Computed values

Crystal & Space group & System & Method & Remark & Result \\
\hline
ordered ZrIBr$_{0.25}$Cl$_{0.75}$ & #1 & - & PET-OMat-S+D3(BJ) (machine-learned potential) & - & cell volume per atom 27.6 Å3/atom \\
In2TiO5 & Cmcm & neutral Ti vacancy, 32-atom cell, from the pure elements & DFT (r2SCAN) & - & ΔE$_f$ 13.03 eV \\
zirconium cobalt silicide ZrCoSi & #62 & (001) facet, d$_{slab}$ = 17.6 Å & PET-OMat-S (machine-learned potential) & - & surface formation energy 2.25 J m⁻² \\
ordered Cd$_{0.2}$Zn$_{0.8}$S$_{0.4}$Se$_{0.6}$(11$\bar{2}$0) surface & #160 & d$_{slab}$ = 7.9 Å & hybrid DFT (HSE06) & - & calculated minimum vertical band gap 2.909 eV \\
CdSnGe$_2$O$_6$(010) surface & #15 & d$_{slab}$ = 10.0 Å & DFT (PBEsol) & - & calculated VBM–CBM gap 1.38 eV \\
barium copper aluminum silicide BaCuAlSi$_2$ & #119 & (100) facet, d$_{slab}$ = 4.3 Å & r²SCAN+rVV10 & - & work function 3.06 eV \\
vanadium tungsten germanide V$_6$WGe & #200 & neutral Ge on the vanadium site, 32-atom supercell & hybrid DFT (HSE06) & - & mean density of states in a window of roughly ±0.4 eV centred on E$_F$ 0.620 states/eV per atom \\
Ni-Au compound NiAu$_7$ & #225 & neutral Au self-interstitial, 32-atom supercell & DFT (PBEsol) & doubtful: the average over energy may be far from the value at the Fermi level itself, and can even change the other way & mean density of states in a window of roughly ±0.4 eV centred on E$_F$ 0.459 states/eV per atom \\
Sc2FeCo3 & P63/mmc & (10-10) surface, 8.4 Å film & hybrid DFT (HSE06) & - & calculated VBM–CBM gap 0.00 eV \\
Ga$_4$AlN$_2$P$_3$(11$\bar{2}$0) surface & #160 & d$_{slab}$ = 7.2 Å & HSE12s & doubtful: this k-mesh is coarse for a metal & ionisation energy 5.91 eV \\
Ti2NbPd8 & C2/m & - & DFT (r2SCAN) & - & formation energy from the elements -0.55 eV per atom \\
Au-Ga-Sn compound Au$_2$Ga$_2$Sn & #194 & (0001) facet, d$_{slab}$ = 19.1 Å & HISS & doubtful: it includes the strain energy of another functional's geometry & surface formation energy 0.84 J m⁻² \\